Computed values

DFT (r2SCAN) gives a neutral Se interstitial in Zn8S3Se4Te (space group Pm) (32-atom cell, from the pure elements) a defect formation energy of 2.54 eV.
hybrid DFT (HSE06) predicts that a neutral palladium vacancy in CaPd$_2$Ag$_4$ (space group I4/mmm) (28-atom host supercell, chemical potentials taken from the elemental phases) (remark: doubtful: it includes the strain energy of another functional's geometry) has a defect formation energy of 1.58 eV.
DFT-PBEsol predicts that a neutral Rh-on-Sb antisite (5-fold site) in La2YRh4Sb3 (space group P-4m2) (30-atom cell, from the pure elements) has a defect formation energy of 1.98 eV.
DFT (r2SCAN) predicts that a neutral palladium vacancy (next to 7 Au, 1 In and 4 Pd) in Pd$_6$Au$_5$In (space group Immm) (36-atom host supercell, chemical potentials taken from the elemental phases) has a defect formation energy of 1.00 eV.